According to HSEsol, K5NaS3 (P3m1) has a net magnetic moment μ of 0.00 Bohr magnetons per atom.